{"compound": "InGaZnO4 in the amorphous state", "system": "Ga atom (bonded to 4 O at 1.82 to 1.88 Å), quenched sample no. 3, free of defects", "method": "r²SCAN with semicore states", "remark": "such values missed their lab check; a learned potential made the glass; the sign means little, as η is near 1", "⁷¹Ga quadrupole coupling C_Q (eQV_zz/h) [MHz]": -10.9}
{"compound": "Ga2O3 in the amorphous state", "system": "Ga atom (bonded to 4 O at 1.83 to 1.91 Å), quenched sample no. 2, free of defects", "method": "r²SCAN with semicore states", "remark": "such values missed their lab check; a learned potential made the glass", "⁷¹Ga quadrupole coupling C_Q (eQV_zz/h) [MHz]": 17.2}
{"compound": "amorphous multicomponent oxide with In, Ga and Zn cations in a mole ratio of 1:1:2", "system": "Ga atom (bonded to 4 O; 3.60 Å from the defect) at interstitial H (charge -1; as a hydroxyl; nearest metals Ga at 2.4 Å, In at 2.6 Å, Zn at 2.9 Å, Ga at 3.1 Å and Ga at 3.3 Å)", "method": "r2SCAN", "remark": "such values missed their lab check; a learned potential made the glass; metals trap two of the electrons, and in HSE06 such forms are almost never as stable as charge +1; includes a lasting rearrangement of the glass; the sign means little, as η is near 1", "⁷¹Ga quadrupole coupling C_Q (eQV_zz/h) [MHz]": -19.4, "EFG tensor asymmetry": 0.94}
{"compound": "amorphous multicomponent oxide with In, Ga and Zn cations in a mole ratio of 1:3:2", "system": "Ga atom (bonded to 5 O; 3.97 Å from the defect) at an O vacancy (charge +2; the missing O was bonded to 2 In and 1 Zn; nearest metals In at 2.2 Å, In at 2.5 Å, Zn at 2.7 Å, Ga at 3.4 Å and Ga at 3.5 Å)", "method": "LAK on r²SCAN geometries", "remark": "such values missed their lab check; a learned potential made the glass; includes a lasting rearrangement of the glass", "⁷¹Ga quadrupole coupling C_Q (eQV_zz/h) [MHz]": -11.8}
{"compound": "amorphous indium gallium oxide with an atomic In:Ga ratio of 1:1", "system": "Ga atom (bonded to 4 O; 3.79 Å from the defect) at interstitial H (charge +1; as a hydroxyl; nearest metals Ga at 2.4 Å, In at 2.6 Å, In at 2.6 Å, In at 2.9 Å and In at 3.2 Å)", "method": "LAK on r²SCAN geometries", "remark": "such values missed their lab check; a learned potential made the glass", "⁷¹Ga quadrupole coupling C_Q (eQV_zz/h) [MHz]": -25.1}
{"compound": "amorphous multicomponent oxide with In, Ga and Zn cations in a mole ratio of 1:2:1", "system": "Ga atom (neighbours O at 1.79, 1.80, 1.85 and 1.89 Å; nearest metal Ga at 2.90 Å; 2.4 Å from the defect) at interstitial H (charge +1; as a hydroxyl; nearest metals Ga at 2.4 Å, In at 2.6 Å, In at 2.7 Å, In at 2.9 Å and In at 3.0 Å)", "method": "r2SCAN", "remark": "such values missed their lab check; a learned potential made the glass", "⁷¹Ga quadrupole coupling C_Q (eQV_zz/h) [MHz]": 19.1, "EFG tensor asymmetry": 0.35}
{"compound": "amorphous multicomponent oxide with In, Ga and Zn cations in a mole ratio of 2:2:1", "system": "Ga atom (bonded to 4 O; 3.08 Å from the defect) at interstitial H (charge -1; as a hydroxyl; nearest metals Ga at 2.6 Å, In at 2.6 Å, Ga at 2.6 Å, In at 2.7 Å and Ga at 3.1 Å)", "method": "LAK on r²SCAN geometries", "remark": "such values missed their lab check; a learned potential made the glass; it may ionize in a larger cell; metals trap two of the electrons, and in HSE06 such forms are almost never as stable as charge +1", "⁷¹Ga quadrupole coupling C_Q (eQV_zz/h) [MHz]": -8.0}
{"compound": "amorphous indium gallium oxide with an atomic In:Ga ratio of 1:2", "system": "Ga atom (bonded to 4 O; 3.02 Å from the defect) at an O vacancy (charge 0; the missing O was bonded to 2 In and 1 Ga; nearest metals Ga at 1.6 Å, In at 1.9 Å, In at 2.4 Å, Ga at 3.0 Å and Ga at 3.4 Å)", "method": "HSE06 on r²SCAN geometries", "remark": "such values missed their lab check; a learned potential made the glass", "⁷¹Ga quadrupole coupling C_Q (eQV_zz/h) [MHz]": -15.2}
{"compound": "amorphous In-Ga-Zn oxide (In:Ga:Zn = 4:2:3)", "system": "Ga atom (bonded to 4 O; 2.42 Å from the defect) at an O vacancy (charge +2; the missing O was bonded to 1 In, 1 Ga and 1 Zn; nearest metals Zn at 2.1 Å, Ga at 2.4 Å, In at 2.5 Å, In at 3.0 Å and Zn at 3.0 Å)", "method": "LAK on r²SCAN geometries", "remark": "such values missed their lab check; a learned potential made the glass", "⁷¹Ga quadrupole coupling C_Q (eQV_zz/h) [MHz]": 31.0}
{"compound": "amorphous In-Ga oxide (In:Ga = 3:1)", "system": "Ga atom (bonded to 4 O; 3.62 Å from the defect) at interstitial H (charge -1; as a hydroxyl; nearest metals In at 2.4 Å, In at 2.5 Å, In at 2.6 Å, Ga at 2.9 Å and In at 2.9 Å)", "method": "LAK on r²SCAN geometries", "remark": "such values missed their lab check; a learned potential made the glass; it may ionize in a larger cell; metals trap two of the electrons, and in HSE06 such forms are almost never as stable as charge +1", "⁷¹Ga quadrupole coupling C_Q (eQV_zz/h) [MHz]": 23.0}
{"compound": "amorphous multicomponent oxide with In, Ga and Zn cations in a mole ratio of 2:1:2", "system": "Ga atom (bonded to 4 O; to 5 O without the defect; 3.30 Å from the defect) at an O vacancy holding one H (charge +1; as H on metal; the missing O was bonded to 1 In, 1 Ga and 2 Zn; nearest metals Zn at 2.0 Å, Zn at 2.0 Å, Ga at 2.2 Å, In at 2.9 Å and Zn at 3.1 Å)", "method": "r2SCAN", "remark": "such values missed their lab check; a learned potential made the glass; includes a lasting rearrangement of the glass", "⁷¹Ga quadrupole coupling C_Q (eQV_zz/h) [MHz]": 20.3, "EFG tensor asymmetry": 0.71}
{"compound": "amorphous multicomponent oxide with In, Ga and Zn cations in a mole ratio of 1:4:1", "system": "Ga atom (bonded to 5 O; 3.81 Å from the defect) at interstitial H (charge +1; as a hydroxyl; nearest metals Ga at 2.3 Å, Zn at 2.5 Å, Ga at 2.5 Å, Ga at 2.5 Å and Zn at 2.8 Å)", "method": "HSE06 on r²SCAN geometries", "remark": "such values missed their lab check; a learned potential made the glass", "⁷¹Ga quadrupole coupling C_Q (eQV_zz/h) [MHz]": 9.5}
{"compound": "amorphous In-Ga-Zn oxide (In:Ga:Zn = 2:3:1)", "system": "Ga atom (with a share of the trapped electrons; neighbours O at 1.82, 1.91 and 1.92 Å; nearest metal In at 2.69 Å; 1.37 Å from the defect) at an O vacancy (charge 0; the missing O was bonded to 1 In, 1 Ga and 1 Zn; nearest metals Ga at 1.4 Å, Zn at 2.0 Å, In at 2.0 Å, In at 3.3 Å and Zn at 3.4 Å)", "method": "HSE06 on r²SCAN geometries", "remark": "such values missed their lab check; a learned potential made the glass", "⁷¹Ga quadrupole coupling C_Q (eQV_zz/h) [MHz]": 27.5, "EFG tensor asymmetry": 0.49}
{"compound": "amorphous multicomponent oxide with In, Ga and Zn cations in a mole ratio of 1:1:4", "system": "Ga atom (bonded to 3 O and 1 H; to 4 O without the defect; 1.91 Å from the defect) at an O vacancy holding two H (charge +2; as one H on metal and a hydroxyl; the missing O was bonded to 2 Ga and 1 Zn; nearest metals Ga at 1.8 Å, Zn at 1.9 Å, Ga at 2.0 Å, Ga at 3.2 Å and Ga at 3.4 Å)", "method": "HSE06 on r²SCAN geometries", "remark": "such values missed their lab check; a learned potential made the glass", "⁷¹Ga quadrupole coupling C_Q (eQV_zz/h) [MHz]": 41.5}
{"compound": "amorphous multicomponent oxide with In, Ga and Zn cations in a mole ratio of 2:1:1", "system": "Ga atom (neighbours O at 1.82, 1.83 and 1.90 Å; H at 1.59 Å; nearest metal Ga at 3.07 Å; 1.59 Å from the defect) at an O vacancy holding one H (charge -1; as H on metal; the missing O was bonded to 2 In and 1 Ga; nearest metals In at 1.9 Å, Ga at 2.1 Å, In at 2.3 Å, Zn at 2.7 Å and Zn at 3.2 Å)", "method": "r2SCAN", "remark": "such values missed their lab check; a learned potential made the glass; it may ionize in a larger cell; metals trap two of the electrons, and in HSE06 such forms are almost never as stable as charge +1; the sign means little, as η is near 1", "⁷¹Ga quadrupole coupling C_Q (eQV_zz/h) [MHz]": 14.9, "EFG tensor asymmetry": 0.90}
{"compound": "amorphous multicomponent oxide with In, Ga and Zn cations in a mole ratio of 1:3:6", "system": "Ga atom (bonded to 4 O; 3.97 Å from the defect) at an O vacancy holding one H (charge -1; as H on metal; the missing O was bonded to 1 Ga and 3 Zn; nearest metals Ga at 1.7 Å, Zn at 2.0 Å, Zn at 2.7 Å, Zn at 3.1 Å and Zn at 3.2 Å)", "method": "HSE06 on r²SCAN geometries", "remark": "such values missed their lab check; a learned potential made the glass; it may ionize in a larger cell; metals trap two of the electrons, and in HSE06 such forms are almost never as stable as charge +1", "⁷¹Ga quadrupole coupling C_Q (eQV_zz/h) [MHz]": 21.4}
{"compound": "amorphous indium gallium oxide with an atomic In:Ga ratio of 1:5", "system": "Ga atom (bonded to 4 O; 2.68 Å from the defect) at interstitial H (charge +1; as a hydroxyl; nearest metals Ga at 2.3 Å, Ga at 2.6 Å, Ga at 2.6 Å, Ga at 2.7 Å and Ga at 2.9 Å)", "method": "r2SCAN", "remark": "such values missed their lab check; a learned potential made the glass", "⁷¹Ga quadrupole coupling C_Q (eQV_zz/h) [MHz]": 19.1, "EFG tensor asymmetry": 0.73}
{"compound": "amorphous gallium zinc oxide with an atomic Ga:Zn ratio of 1:1", "system": "Ga atom (bonded to 5 O; 3.65 Å from the defect) at an O vacancy holding one H (charge -1; as H on metal; the missing O was bonded to 1 Ga and 3 Zn; nearest metals Ga at 1.5 Å, Zn at 1.7 Å, Zn at 1.8 Å, Zn at 2.0 Å and Ga at 3.3 Å)", "method": "LAK on r²SCAN geometries", "remark": "such values missed their lab check; a learned potential made the glass; metals trap two of the electrons, and in HSE06 such forms are almost never as stable as charge +1", "⁷¹Ga quadrupole coupling C_Q (eQV_zz/h) [MHz]": -25.7}